DFT results

a-HfO₂ with an OH site density of 6.7 sites/nm², reaction O-H* + MoCl5 → O-MoCl4* + HCl at a full inhibitor layer of butylphosphonic acid (bound by BuPO3H2 + OH* → PC4H10O3* + H2O; 3.3 per nm²), simulation cell cross-section 1.19 nm² / HSE06-D3(BJ)//r2SCAN+rVV10 (remark: not checked against measurements; one patch of a glass that a learned potential made; the separated products may be too high) / ΔE, separated reactants → separated products: -0.95 eV
added oxygen atom in amorphous Ti₃₇Al₂₇C₃₆, not ZPE-corrected, lowest-energy site of one cell, surrounding Ti atoms at 1.96, 1.98, 2.01 and 2.04 Å / r²SCAN (remark: not checked against measurements; the glass itself settled at a site, which makes this unsure; a site's energy may be too low, if the glass itself settled; a most stable site has a host atom moved to another place, and a lower one may have been missed; a learned potential made the glass) / dissolution energy per atom from gaseous triplet O₂ at the most stable site: -4.73 eV
the gas-phase reaction Se(OiPr)2 → SeH(OiPr) + Me2CO / transition-state theory on PBE0-D3(BJ) (remark: not checked against measurements) / log10 k_uni (s⁻¹) in the high-pressure limit at 200 °C: -10.1 / log10 k_uni (s⁻¹) in the high-pressure limit at 300 °C: -6.0 / log10 k_uni (s⁻¹) in the high-pressure limit at 400 °C: -3.1
a-InGaZnO₄ (cooling rate 270 K/ps), O atom (bonded to 1 Ga and 3 Zn; 2.93 Å from the defect) at an O vacancy (charge 0; the missing O was bonded to 2 Ga and 1 Zn; nearest metals Zn at 1.6 Å, Ga at 1.8 Å, Ga at 1.8 Å, Zn at 3.2 Å and In at 3.4 Å) / r²SCAN (remark: such values missed their lab check; a learned potential made the glass; the sign means little, as η is near 1) / ¹⁷O quadrupole coupling constant (C_Q): 2.33 MHz / asymmetry parameter η of the electric field gradient tensor: 1